{"compound": "YScN2", "space_group": "R-3m, No. 166", "method": "DFT (PBEsol)", "average volume per atom [Å^3/atom]": 13}